Relaxed structures from a DFT study of B on Zn's site in Zn4SeS3 (P-43m)

They can include metastable forms and reference structures, such as a clean host or a free molecule. Learned potentials proposed many of the starting structures, and made any amorphous part.

A periodic cell (BS36Se12Zn47, charge -2, atomic moments summing to 0.5 μB), relaxed in r2SCAN with forces of up to 0.11 eV/Å left:
96
Lattice="5.4591 10.9182 5.4591 5.4591 5.4591 -10.9182 -5.4591 10.9182 -5.4591" pbc="T T T"
Se 0.101 16.477 -16.253
S 2.69 16.038 -13.673
S 2.727 10.911 -13.635
Zn 1.429 14.84 -12.279
Zn 4.091 23.365 -12.218
Se 5.29 16.474 -11.028
S 2.665 19.108 -10.954
Se 0.018 16.321 -10.935
Se 5.441 21.829 -10.899
S 2.719 13.555 -10.825
Zn 4.092 9.517 -9.583
Zn 4.072 15.036 -9.561
Zn 6.76 17.66 -9.572
Zn 1.393 17.763 -9.55
Zn 4.018 20.377 -9.56
Zn 1.358 12.246 -9.465
Zn 6.841 12.386 -9.508
Zn -1.389 14.927 -9.532
Zn 6.854 23.235 -9.504
S 5.694 8.298 -8.365
S 2.755 5.476 -8.187
S 2.74 10.855 -8.182
S 5.408 13.672 -8.177
S 2.667 16.355 -8.166
S 8.153 16.353 -8.185
S 5.431 19.079 -8.195
S 2.69 21.783 -8.191
S 5.407 24.506 -8.172
S 8.161 11.157 -8.056
S -0.06 13.584 -8.138
Zn 4.242 6.846 -6.988
Zn 4.023 12.321 -6.873
Zn 4.023 17.757 -6.87
Zn 6.845 20.407 -6.876
Zn 4.027 23.18 -6.868
Zn 1.405 9.472 -6.842
Zn 6.855 9.657 -6.803
Zn -1.484 12.23 -6.775
Zn 1.308 14.975 -6.813
Zn 6.839 14.959 -6.846
Zn 9.556 17.647 -6.804
Zn 1.361 20.393 -6.848
S 2.814 8.139 -5.523
S -2.94 13.597 -5.49
S 2.699 13.642 -5.47
S 8.193 19.091 -5.478
Se 5.426 21.783 -5.451
Se 0 10.864 -5.431
Se 5.386 10.958 -5.402
S 8.158 13.694 -5.376
Se -0.143 16.293 -5.376
Se 5.44 16.381 -5.446
S 2.676 19.053 -5.447
Zn 1.469 6.822 -4.099
Zn 4.03 14.963 -4.066
Zn 9.596 15.036 -4.099
Zn 1.311 17.709 -4.059
Zn 6.876 17.775 -4.059
Zn 4.01 20.387 -4.054
Zn -1.373 9.395 -4.027
Zn 4.024 9.487 -4.029
Zn 1.388 12.31 -4.043
Zn 6.835 12.325 -4.019
Zn -1.641 14.926 -3.797
B -3.437 13.605 -3.654
S 2.742 5.41 -2.75
S 0.085 8.115 -2.735
S 5.427 8.142 -2.721
S 2.705 10.897 -2.712
S 0.044 13.633 -2.73
S 5.435 13.661 -2.702
S 2.699 16.349 -2.732
S 0.012 19.133 -2.713
S 5.449 19.083 -2.731
S 2.698 21.797 -2.735
Zn -2.155 12.709 -2.217
Zn 1.325 4.049 -1.461
Zn 4.034 6.816 -1.371
Zn -1.396 6.884 -1.4
Zn 4.022 12.308 -1.39
Zn 1.367 14.939 -1.38
Zn 6.874 14.998 -1.4
Zn 4.033 17.747 -1.42
Zn 1.297 9.581 -1.327
Zn 1.332 20.488 -1.307
Se 0.021 5.494 -0.017
S 2.71 8.209 -0.018
Se 5.434 10.9 0.001
S 2.694 13.616 0.024
S 8.172 13.619 -0.008
Se 5.448 16.363 0.001
S 2.723 19.054 -0.031
Zn 4.031 9.498 1.417
Zn 6.838 12.297 1.407
Zn 4.027 14.953 1.392
S 5.401 13.608 2.705

A periodic cell (BS18Se6Zn23, charge -1), relaxed in r2SCAN:
48
Lattice="-5.4591 -5.4591 5.4591 -5.4591 5.4591 5.4591 -5.4591 0 -10.9182" pbc="T T T"
Zn -6.871 -1.308 -9.427
Zn -7.315 1.915 -7.352
Zn -9.667 -1.451 -6.638
Se -5.605 0.168 -5.587
S -8.22 -2.906 -5.26
S -8.363 2.753 -5.345
Se -10.828 -5.255 -5.212
Se -11.119 -0.147 -5.221
Zn -6.807 -1.302 -4.098
Zn -4.124 1.363 -4.093
Zn -9.651 1.352 -4.01
B -9.172 -3.924 -3.914
Zn -12.687 -1.851 -3.605
S -10.264 -2.921 -2.884
S -5.436 -2.682 -2.77
S -2.739 0.031 -2.707
S -8.125 0.084 -2.736
S -10.967 2.766 -2.651
Zn -6.844 -3.989 -1.426
Zn -9.286 -1.431 -1.437
Zn -4.065 -1.358 -1.379
Zn -12.352 1.37 -1.385
Zn -6.844 1.488 -1.399
Zn -9.613 4.229 -1.413
Zn -15.069 -1.275 -1.271
Se -10.856 -0.07 -0.106
S -8.215 2.849 -0.059
Se -5.486 0.048 0.019
S -8.121 -2.742 0.083
Zn -12.338 -1.399 1.289
Zn -9.517 1.433 1.318
Zn -6.867 4.093 1.427
Zn -6.851 -1.345 1.462
Zn -4.05 1.425 1.501
S -13.656 0.17 2.538
S -10.949 -2.665 2.679
S -8.2 0.089 2.728
S -5.526 -2.712 2.801
S -5.5 2.777 2.814
S -2.881 -0.136 2.865
Zn -9.551 -1.343 4.005
Zn -6.873 -4.058 4.154
Zn -6.822 1.367 4.179
S -8.326 -2.739 5.372
Se -10.933 0.047 5.449
S -8.175 2.802 5.487
Zn -9.55 1.51 6.885
S -8.321 0.112 8.244

A periodic cell (BS18Se6Zn23, charge +1), relaxed in HSE06:
48
Lattice="-5.4591 -5.4591 5.4591 -5.4591 5.4591 5.4591 -5.4591 0 -10.9182" pbc="T T T"
Zn -6.821 -1.353 -9.481
S -8.209 -0.043 -8.138
Zn -6.814 1.338 -6.885
Zn -9.562 -1.462 -6.799
Se -10.91 0.015 -5.456
S -8.159 2.716 -5.501
Se -5.493 -0.038 -5.413
Se -10.739 -5.291 -5.28
S -8.379 -2.952 -5.239
B -9.511 -4.076 -4.06
Zn -12.262 -1.458 -4.109
Zn -9.51 1.409 -4.055
Zn -6.906 -1.458 -4.007
S -10.698 -2.952 -2.927
S -8.186 0.006 -2.726
S -2.703 0.024 -2.686
S -10.953 2.713 -2.699
Zn -9.469 -1.465 -1.453
Zn -6.893 -4.014 -1.446
Zn -14.945 -1.352 -1.368
Zn -4.054 -1.382 -1.385
Zn -12.355 1.333 -1.372
Zn -6.856 1.429 -1.392
Zn -9.573 4.111 -1.438
Se -10.882 -0.041 -0.053
S -8.201 -2.751 0.016
Se -5.467 0.017 0.01
S -8.195 2.802 -0.047
Zn -12.356 -1.348 1.342
Zn -9.49 1.41 1.349
Zn -9.544 -4.055 1.445
Zn -6.85 -1.404 1.405
Zn -6.857 4.097 1.398
Zn -4.085 1.402 1.451
S -13.842 0.207 2.53
S -5.434 -2.762 2.725
S -10.967 -2.67 2.716
S -8.181 0.012 2.715
S -10.892 2.721 2.716
S -5.455 2.792 2.77
Zn -6.861 1.419 4.049
Zn -6.821 -4.036 4.106
Zn -9.52 -1.384 4.051
Se -10.949 0.027 5.407
S -8.203 -2.747 5.476
S -8.136 2.781 5.469
Zn -9.49 1.397 6.809
S -8.154 -0.041 8.15

A periodic cell (BS18Se6Zn23, net moment 1 μB), relaxed in HSE06:
48
Lattice="-5.4591 -5.4591 5.4591 -5.4591 5.4591 5.4591 -5.4591 0 -10.9182" pbc="T T T"
Zn -6.79 -1.331 -9.464
S -8.201 -0.06 -8.108
Zn -6.853 1.447 -6.858
Zn -9.564 -1.48 -6.788
Se -5.514 -0.038 -5.441
S -8.213 2.724 -5.441
Se -10.689 -5.334 -5.327
S -8.283 -2.995 -5.324
B -9.086 -4.457 -4.454
Zn -9.518 1.369 -4.061
Zn -6.912 -1.465 -4.021
Zn -12.313 -1.44 -3.979
Zn -4.055 1.349 -4.046
S -10.951 -2.781 -2.744
S -8.209 -0.032 -2.715
S -2.657 0.014 -2.68
S -10.912 2.717 -2.725
S -5.457 2.716 -2.743
Zn -6.91 -4.011 -1.482
Zn -9.562 4.144 -1.476
Zn -9.607 -1.47 -1.449
Zn -14.966 -1.387 -1.394
Zn -4.033 -1.375 -1.39
Zn -12.32 1.356 -1.411
Zn -6.868 1.395 -1.412
S -8.184 2.809 -0.071
S -8.223 -2.756 -0.014
Se -10.886 0.012 -0.009
Se -5.465 0.003 0.007
Zn -12.292 -1.409 1.354
Zn -6.888 -1.41 1.378
Zn -9.486 1.438 1.354
Zn -4.046 1.365 1.439
Zn -6.833 4.085 1.379
S -13.735 0.127 2.461
S -5.459 -2.736 2.706
S -8.184 0.017 2.716
S -10.88 2.741 2.724
S -5.451 2.746 2.727
Zn -9.513 -1.408 4.047
Zn -6.789 -4.014 4.133
Zn -6.838 1.4 4.059
Se -10.943 0.039 5.384
S -8.2 -2.735 5.481
Se -5.484 -0.03 5.481
S -8.115 2.796 5.464
Zn -9.506 1.432 6.799
S -8.224 0.021 8.16

A periodic cell (BS18Se6Zn23, charge -1), relaxed in HSE06:
48
Lattice="-5.4591 -5.4591 5.4591 -5.4591 5.4591 5.4591 -5.4591 0 -10.9182" pbc="T T T"
S -8.186 -0.116 -8.111
Zn -6.785 1.379 -6.892
Zn -9.523 -1.538 -6.739
S -8.265 2.598 -5.563
Se -10.926 -0.057 -5.42
Se -5.492 -0.072 -5.404
Se -10.686 -5.346 -5.307
S -8.217 -3.026 -5.302
Zn -6.884 -1.501 -4.015
Zn -12.376 -1.405 -3.971
Zn -9.482 1.33 -4.035
Zn -4.108 1.405 -3.986
Zn -12.218 4.115 -4.036
S -10.999 -2.734 -2.771
S -8.162 -0.061 -2.705
S -2.664 0.016 -2.667
S -10.856 2.731 -2.747
S -8.69 -4.882 -2.589
Zn -9.538 -1.555 -1.466
Zn -6.792 1.435 -1.466
Zn -9.495 4.136 -1.461
Zn -6.871 -4.018 -1.431
Zn -4.016 -1.383 -1.371
Zn -12.223 1.391 -1.405
Se -10.743 0.008 -0.062
S -8.157 2.777 -0.057
Se -5.46 -0.005 0.013
S -8.181 -2.748 0.065
Zn -12.879 -0.854 0.609
B -14.195 0.671 0.965
Zn -6.877 -1.391 1.425
Zn -4.025 1.33 1.448
Zn -9.448 1.429 1.389
Zn -6.855 4.094 1.373
S -10.983 -2.666 2.646
S -5.454 -2.741 2.744
S -5.487 2.707 2.692
S -8.185 0 2.769
S -10.849 2.718 2.753
Zn -9.577 -1.483 4.017
Zn -4.144 4.035 4.047
Zn -6.827 1.375 4.084
Zn -6.782 -4.041 4.17
Se -10.91 0.026 5.419
S -8.213 -2.746 5.491
S -8.11 2.768 5.481
Zn -9.503 1.425 6.84
S -8.23 0.039 8.221

A periodic cell (BS18Se6Zn23, charge -2, net moment 1 μB), relaxed in HSE06:
48
Lattice="-5.4591 -5.4591 5.4591 -5.4591 5.4591 5.4591 -5.4591 0 -10.9182" pbc="T T T"
S -8.132 -0.031 -8.239
Zn -6.687 1.303 -6.947
Zn -9.54 4.069 -6.796
S -8.573 -2.947 -5.596
S -8.082 2.658 -5.565
Se -10.869 0.043 -5.494
Se -5.59 -0.154 -5.355
Zn -12.234 -1.415 -4.111
Zn -4.064 1.294 -4.103
Zn -9.494 1.477 -4.066
B -8.839 -2.773 -3.754
Zn -7.109 -1.444 -3.73
S -10.604 -2.642 -2.93
S -2.69 -0.02 -2.72
S -11.012 2.644 -2.676
S -8.222 0.253 -2.55
Zn -7.605 -3.697 -2.237
Zn -4.011 -1.424 -1.383
Zn -9.559 -1.254 -1.324
Zn -12.422 1.312 -1.344
Zn -6.78 1.52 -1.281
Zn -9.578 3.907 -1.267
S -8.278 -2.771 -0.071
Se -5.427 -0.024 0.027
Se -16.26 0.026 0.11
Se -11.007 0.012 0.12
S -8.17 2.691 0.157
Zn -6.89 -1.503 1.315
Zn -4.008 1.4 1.402
Zn -6.761 4.118 1.378
Zn -12.329 -1.535 1.485
Zn -9.517 1.363 1.502
S -5.477 -2.786 2.65
S -8.146 -0.084 2.733
S -5.421 2.718 2.72
S -10.811 -2.792 2.752
S -13.755 -0.373 2.769
S -10.857 2.718 2.791
Zn -4.111 -1.386 3.958
Zn -6.85 1.395 4.012
Zn -6.749 -4.172 4.105
Zn -9.523 -1.384 4.144
Se -11.015 0.063 5.325
S -8.125 -2.764 5.449
S -8.17 2.67 5.459
Zn -9.557 1.27 6.781
Zn -6.781 4.029 6.776
S -8.18 -0.097 8.143

A periodic cell (BS18Se6Zn23, charge -3), relaxed in HSE06:
48
Lattice="-5.4591 -5.4591 5.4591 -5.4591 5.4591 5.4591 -5.4591 0 -10.9182" pbc="T T T"
S -8.099 -0.009 -8.221
Zn -6.535 1.385 -7.06
Zn -9.518 4.061 -6.779
S -8.77 -3.19 -5.719
S -8.056 2.626 -5.592
Se -10.82 0.038 -5.515
Se -5.59 -0.096 -5.373
Se -10.84 5.409 -5.318
Zn -12.214 -1.381 -4.117
Zn -4.02 1.302 -4.112
Zn -9.473 1.474 -4.051
B -8.781 -2.674 -3.903
Zn -7.286 -1.259 -3.808
S -10.549 -2.553 -2.984
S -5.467 -2.67 -2.694
S -2.681 -0.012 -2.687
S -11.03 2.626 -2.67
Zn -7.725 -3.765 -2.489
S -8.234 0.386 -2.422
Zn -4.049 -1.44 -1.403
Zn -9.53 -1.234 -1.318
Zn -12.443 1.313 -1.323
Zn -6.747 1.598 -1.196
Zn -9.635 3.865 -1.221
S -8.266 -2.781 -0.102
Se -11.008 0.013 0.139
Se -5.415 -0.018 0.056
S -8.194 2.699 0.244
Zn -6.924 -1.51 1.294
Zn -12.312 -1.59 1.445
Zn -3.987 1.4 1.424
Zn -6.765 4.13 1.406
Zn -9.569 1.39 1.582
S -5.503 -2.777 2.635
S -8.149 -0.082 2.748
S -5.412 2.718 2.733
S -10.773 -2.811 2.763
S -13.578 -0.545 2.962
Zn -4.03 -1.433 3.957
Zn -6.834 1.383 4.026
Zn -6.718 -4.168 4.127
Zn -9.512 -1.394 4.154
Se -11.009 0.044 5.339
S -8.105 -2.762 5.463
S -8.202 2.642 5.454
Zn -9.579 1.257 6.803
Zn -6.84 3.983 6.794
S -8.181 -0.109 8.135

A periodic cell (BS18Se6Zn23, charge +1), relaxed in DD-RSH-CAM with forces of up to 0.10 eV/Å left:
48
Lattice="-5.4591 -5.4591 5.4591 -5.4591 5.4591 5.4591 -5.4591 0 -10.9182" pbc="T T T"
Zn -6.817 -1.349 -9.482
S -8.209 -0.045 -8.133
Zn -6.808 1.343 -6.89
Zn -9.557 -1.468 -6.794
Se -10.909 0.015 -5.454
S -8.156 2.716 -5.504
Se -5.496 -0.04 -5.412
Se -10.732 -5.284 -5.273
S -8.385 -2.958 -5.234
B -9.512 -4.077 -4.061
Zn -12.257 -1.463 -4.104
Zn -9.51 1.414 -4.055
Zn -6.909 -1.462 -4.011
S -10.692 -2.957 -2.933
S -8.187 0.006 -2.728
S -2.701 0.026 -2.683
S -10.955 2.713 -2.696
Zn -6.898 -4.016 -1.45
Zn -9.471 -1.469 -1.456
Zn -4.055 -1.384 -1.386
Zn -14.947 -1.347 -1.364
Zn -12.361 1.338 -1.367
Zn -6.857 1.428 -1.393
Zn -9.571 4.118 -1.444
Se -10.883 -0.044 -0.057
S -8.197 2.807 -0.052
S -8.204 -2.754 0.017
Se -5.467 0.017 0.011
Zn -12.361 -1.342 1.344
Zn -9.489 1.41 1.343
Zn -9.548 -4.057 1.448
Zn -6.85 -1.408 1.405
Zn -6.858 4.098 1.397
Zn -4.085 1.401 1.456
S -13.848 0.213 2.524
S -5.43 -2.764 2.725
S -10.971 -2.666 2.714
S -8.182 0.012 2.714
S -10.891 2.718 2.713
S -5.456 2.796 2.773
Zn -6.86 1.418 4.05
Zn -6.817 -4.038 4.11
Zn -9.518 -1.387 4.051
Se -10.951 0.028 5.404
S -8.203 -2.749 5.479
S -8.133 2.784 5.47
Zn -9.487 1.395 6.807
S -8.151 -0.043 8.149

A periodic cell (BS18Se6Zn23, net moment 1 μB), relaxed in DD-RSH-CAM with forces of up to 0.13 eV/Å left:
48
Lattice="-5.4591 -5.4591 5.4591 -5.4591 5.4591 5.4591 -5.4591 0 -10.9182" pbc="T T T"
Zn -6.787 -1.325 -9.463
S -8.205 -0.066 -8.099
Zn -6.848 1.447 -6.863
Zn -9.563 -1.49 -6.778
Se -5.519 -0.041 -5.436
S -8.211 2.725 -5.443
Se -10.688 -5.326 -5.317
S -8.289 -2.997 -5.314
B -9.082 -4.464 -4.462
Zn -9.519 1.368 -4.061
Zn -6.919 -1.468 -4.021
Zn -12.308 -1.449 -3.976
Zn -4.056 1.345 -4.044
S -10.927 -2.81 -2.769
S -8.211 -0.032 -2.711
S -2.652 0.017 -2.675
S -10.912 2.717 -2.722
S -5.459 2.717 -2.745
Zn -6.916 -4.01 -1.487
Zn -9.609 -1.479 -1.456
Zn -9.561 4.155 -1.481
Zn -14.969 -1.382 -1.39
Zn -4.035 -1.373 -1.389
Zn -12.324 1.358 -1.408
Zn -6.869 1.396 -1.411
S -8.185 2.819 -0.076
S -8.226 -2.758 -0.013
Se -10.886 0.009 -0.014
Se -5.465 0.004 0.01
Zn -9.482 1.44 1.347
Zn -12.295 -1.402 1.355
Zn -6.89 -1.411 1.378
Zn -4.044 1.363 1.446
Zn -6.831 4.089 1.377
S -13.744 0.137 2.459
S -5.458 -2.736 2.704
S -8.184 0.02 2.716
S -10.878 2.741 2.722
S -5.452 2.749 2.727
Zn -9.514 -1.407 4.045
Zn -6.786 -4.013 4.139
Zn -6.837 1.401 4.06
Se -10.945 0.044 5.379
S -8.205 -2.735 5.483
Se -5.487 -0.033 5.481
S -8.11 2.803 5.464
Zn -9.504 1.434 6.792
S -8.224 0.019 8.158

A periodic cell (BS18Se6Zn23, charge -1), relaxed in DD-RSH-CAM with forces of up to 0.12 eV/Å left:
48
Lattice="-5.4591 -5.4591 5.4591 -5.4591 5.4591 5.4591 -5.4591 0 -10.9182" pbc="T T T"
Zn -6.755 -1.338 -9.492
S -8.192 -0.124 -8.101
Zn -6.776 1.375 -6.9
Zn -9.521 -1.549 -6.726
S -8.263 2.588 -5.56
Se -10.929 -0.06 -5.417
Se -5.49 -0.08 -5.406
Se -10.682 -5.331 -5.29
S -8.227 -3.029 -5.289
Zn -6.888 -1.507 -4.016
Zn -12.387 -1.407 -3.975
Zn -9.481 1.322 -4.029
Zn -4.124 1.412 -3.986
S -10.988 -2.752 -2.805
S -8.161 -0.068 -2.697
S -13.69 0.038 -2.683
S -2.67 0.031 -2.662
S -10.856 2.729 -2.742
S -8.692 -4.877 -2.611
Zn -9.537 -1.577 -1.475
Zn -6.795 1.443 -1.475
Zn -9.485 4.139 -1.47
Zn -6.867 -4.027 -1.438
Zn -4.019 -1.38 -1.37
Zn -12.223 1.391 -1.388
Se -10.728 0.002 -0.063
S -8.153 2.783 -0.06
Se -5.461 0.009 0.009
S -8.178 -2.76 0.064
Zn -12.848 -0.88 0.653
B -14.193 0.668 0.951
Zn -6.877 -1.388 1.419
Zn -9.439 1.429 1.386
Zn -6.859 4.105 1.375
Zn -4.023 1.331 1.458
S -11.025 -2.633 2.609
S -5.454 -2.737 2.74
S -10.844 2.716 2.749
S -5.491 2.715 2.694
S -8.184 0 2.772
Zn -9.593 -1.482 4.001
Zn -6.825 1.377 4.087
Zn -4.145 4.04 4.064
Zn -6.776 -4.037 4.175
Se -10.905 0.029 5.42
S -8.231 -2.743 5.479
S -8.106 2.776 5.482
Zn -9.496 1.427 6.841

A periodic cell (BS18Se6Zn23, charge -2, net moment 1 μB), relaxed in DD-RSH-CAM with forces of up to 0.12 eV/Å left:
48
Lattice="-5.4591 -5.4591 5.4591 -5.4591 5.4591 5.4591 -5.4591 0 -10.9182" pbc="T T T"
S -8.129 -0.029 -8.238
Zn -6.663 1.307 -6.972
Zn -9.535 4.077 -6.784
S -8.576 -2.944 -5.574
S -8.068 2.649 -5.583
Se -10.866 0.047 -5.491
Se -5.597 -0.155 -5.354
Zn -12.23 -1.42 -4.11
Zn -4.061 1.284 -4.102
Zn -9.489 1.49 -4.071
Zn -12.233 4.034 -4.138
B -8.846 -2.786 -3.737
Zn -7.111 -1.443 -3.747
S -10.612 -2.667 -2.93
S -2.682 -0.017 -2.709
S -11.022 2.633 -2.672
S -8.218 0.261 -2.554
Zn -7.592 -3.724 -2.218
Zn -4.014 -1.421 -1.382
Zn -9.555 -1.26 -1.339
Zn -12.438 1.308 -1.338
Zn -6.776 1.528 -1.277
Zn -9.59 3.893 -1.261
S -8.281 -2.78 -0.073
Se -5.428 -0.022 0.033
Se -16.242 0.043 0.134
Se -11.008 0.008 0.116
S -8.171 2.69 0.169
Zn -6.892 -1.511 1.311
Zn -4.008 1.406 1.407
Zn -6.76 4.131 1.371
Zn -12.331 -1.542 1.478
Zn -9.522 1.356 1.508
S -10.804 -2.792 2.749
S -5.473 -2.786 2.653
S -8.138 -0.086 2.732
S -5.419 2.735 2.722
S -13.782 -0.387 2.753
S -10.866 2.72 2.791
Zn -4.106 -1.384 3.962
Zn -6.846 1.399 4.008
Zn -6.739 -4.166 4.118
Zn -9.529 -1.374 4.14
Se -11.038 0.087 5.298
S -8.132 -2.756 5.447
S -8.165 2.675 5.458
Zn -9.563 1.273 6.77
S -8.188 -0.098 8.133

A periodic cell (BS18Se6Zn23, charge -3), relaxed in DD-RSH-CAM with forces of up to 0.10 eV/Å left:
48
Lattice="-5.4591 -5.4591 5.4591 -5.4591 5.4591 5.4591 -5.4591 0 -10.9182" pbc="T T T"
S -8.098 -0.007 -8.216
Zn -6.519 1.384 -7.079
Zn -9.514 4.07 -6.767
S -8.776 -3.199 -5.707
S -8.044 2.614 -5.611
Se -10.817 0.042 -5.516
Se -5.599 -0.1 -5.372
Se -10.828 5.415 -5.288
Zn -12.212 -1.382 -4.119
Zn -4.012 1.289 -4.118
Zn -9.467 1.481 -4.058
B -8.789 -2.678 -3.898
Zn -7.285 -1.252 -3.81
S -10.553 -2.57 -2.989
S -5.482 -2.663 -2.693
S -2.671 -0.006 -2.673
S -11.038 2.614 -2.671
Zn -7.716 -3.778 -2.476
S -8.229 0.402 -2.416
Zn -4.052 -1.434 -1.402
Zn -9.527 -1.236 -1.333
Zn -12.45 1.307 -1.321
Zn -6.739 1.618 -1.188
Zn -9.647 3.845 -1.211
S -8.264 -2.796 -0.119
Se -11.007 0.008 0.139
Se -5.415 -0.013 0.062
S -8.198 2.698 0.263
Zn -6.928 -1.517 1.284
Zn -12.311 -1.601 1.439
Zn -3.986 1.405 1.43
Zn -6.763 4.146 1.401
Zn -9.579 1.383 1.593
S -5.503 -2.773 2.635
S -8.142 -0.085 2.744
S -5.41 2.737 2.733
S -10.76 -2.813 2.754
S -13.592 -0.565 2.959
Zn -4.027 -1.434 3.962
Zn -6.83 1.387 4.019
Zn -6.702 -4.162 4.143
Zn -9.516 -1.385 4.151
Se -11.027 0.066 5.313
S -8.202 2.643 5.448
S -8.11 -2.757 5.462
Zn -9.587 1.261 6.794
Zn -6.843 3.981 6.8
S -8.19 -0.107 8.126
